{"formula": "iridium", "sg": "Fm-3m", "case": "Ru randomly substituted for Ir, 5.8 per 100 lattice sites, atoms at rest, averaged over directions", "xc": "LDA + Kubo-Greenwood on PBEsol geometries", "remark": "the extrapolation to zero broadening is over 20% unsure; spin-orbit coupling, which is left out, would probably raise it", "residual resistivity [μΩ cm]": 0.86, "residual resistivity per defect concentration [μΩ cm per % of sites]": 0.15}